Calculated properties

Within r²SCAN+SOC, the (100) surface of BaPt2Zn2 (I4/mmm) (6.5 Å film) is found to have a surface energy of 0.97 J/m2. Within HSE06, CGe₂PbSi₆ (Cm) (remark: doubtful: it includes the strain energy of another functional's geometry) is found to have a formation energy of 0.29 eV/atom. AlBa₂Zn₇ (P4̄m2) was studied in WC, where its density of states within about 0.4 eV of the Fermi level equals 0.617 states/eV per atom. The (11-20) surface of Al4NP3 (R3m) (7.4 Å film) was studied in HSE06, where its ionization potential equals 6.16 eV. The (100) surface plane of Ge₃LaPt (P2/m) (17.0 Å thick) was studied in PBEsol, where its work function equals 4.13 eV. Within HSE06, the (101) surface plane of Cu₂PSe₄ (I4̄2m) (9.7 Å thick) is found to have a calculated band gap of 0.00 eV. Within rMS-RPBEl, Ca2GaAl2 (C2/m) is found to have a density of states within about 0.4 eV of the Fermi level of 0.423 states/eV per atom. AgMo₇ (P4/mmm) was studied in r²SCAN+rVV10, where its density of states within about 0.4 eV of the Fermi level equals 0.782 states/eV per atom. Within HSE06, neutral Br_Cl in a sheet of BrClZr (36 atoms/cell) (remark: doubtful) is found to have an electron affinity of 2.83 eV. Co substituting for Zr in ZrGeO4 (I41/a) (10% Co) was studied in HSE06, where its calculated widest gap near the Fermi level equals 3.122 eV, its calculated gap between filled and empty levels equals 1.825 eV, its net spin moment of the cell equals 5 μB and its largest spin moment on one atom equals 3.365 μB. Sn₂Ta (P6₄22) was studied in PBEsol, where its density of states within about 0.2 eV of the Fermi level equals 0.501 states/eV per atom. Within LDA, the (100) surface plane of Co₃Fe₂Ni₄ (C2/m) (10.0 Å thick) is found to have a calculated band gap of 0.00 eV.